{"compound": "4H-silicon carbide", "system": "iridium substituting for carbon, 4H polytype, quasi-cubic (k) C site, charge -1, Ir relaxed off the site, no free-carrier scattering, 1e20 defects/cm³", "method": "PBEsol (partly with r2SCAN force constants) + T-matrix and Boltzmann transport", "remark": "the same calculation in r2SCAN missed its lab check on dopants that give free carriers; the defect's scattering is probably a little low; from a small supercell, whose images affect the defect strongly", "mean phonon-defect scattering rate from the force-constant change alone (2 THz) [ns⁻¹]": 0.30, "mean phonon-defect scattering rate from the force-constant change alone (3 THz) [ns⁻¹]": 1.8, "mean phonon-defect scattering rate from the force-constant change alone (4 THz) [ns⁻¹]": 7.0, "mean phonon-defect scattering rate from the force-constant change alone (6 THz) [ns⁻¹]": 83, "mean phonon-defect scattering rate from the force-constant change alone (8 THz) [ns⁻¹]": 130, "mean phonon-defect scattering rate from the force-constant change alone (12 THz) [ns⁻¹]": 100}